PBE+D3(BJ) gives HfSe2 [P63/mmc] a bulk modulus of 39 GPa.
MACE-MPA-0 (machine-learned potential) gives PtIr2NiSi4 (platinum iridium nickel silicide) [Pm] a bulk modulus of 185 GPa.